Simulation summary

1. Rb4HIBr2 (P2/m): DFT (PBEsol) bulk modulus 12 GPa
2. CTiV (P3̄m1), 2 + 2 superlattice: TM density of states within about 0.4 eV of the Fermi level 0.783 states/eV per atom
3. Sn₃CuBa (I4mm): DFT (PBEsol) bulk modulus 56 GPa
4. SrNaP (F4̄3m): DFT-LDA computed smallest direct gap 1.677 eV
5. In₄PAs₂Sb (P4̄m2): r2SCAN meta-GGA volume 29.4 Å³/atom
6. Mg₂KCsAs₂ (P4mm), on the lattice of CsKMg2P2: vdW-DF2 computed band gap 0.92 eV
7. Ag₂Sb (Fm3̄m), on the lattice of Rh2Sb: LAK computed band gap 0.00 eV
8. La3FeSn (P4mm): r2SCAN meta-GGA volume 28.9 Å³/atom
9. Zn₅Mg₃Ge₄ (P4̄3m): r2SCAN-L density of states within about 0.4 eV of the Fermi level 0.135 states/eV per atom
10. InGaAsSb (P3m1): r2SCAN meta-GGA volume 28.7 Å³/atom
11. AlKRbF₅ (Pmmm), +1.5% shear strain between [010] and [100]: HSE06 hybrid DFT computed smallest direct gap 8.495 eV
12. Al₅PSb₄ (R3m), at 1.5 GPa: r2SCAN meta-GGA change in volume -2.348 %